Computed values

According to rev-vdW-DF2, the band of the torsion of OH bonded to Si (one mode per cell) at the reacting site before the step O-MoCl4* + BEt3 → O-MoEtCl3* + BEt2Cl (earlier: MoCl5 binds at O-H and loses Cl as HCl) on hydroxylated (101) face of α-cristobalite SiO2 with 4.9 OH nm⁻² present as single silanols (slab model with a cell area of 1.6 nm²) (remark: not checked against measurements) has an I_IR per cell (E ⊥ surface) of 0.0 km/mol.
According to r2SCAN+rVV10, the band of the rock of CH3 bonded to N (the 2nd highest in wavenumber of 3 such; 3 modes per cell) at the reacting site after the step O-H* + Hf(NMe2)4 → O-Hf(NMe2)3* + HNMe2 on (0001) face of beta-Si3N4 carrying 6.0 OH sites and 6.0 NH sites per nm² (slab model with a cell area of 1.5 nm²) (remark: not checked against measurements; the product may have lower forms) has an I_IR per cell (E ⊥ surface) of 3.3 km/mol.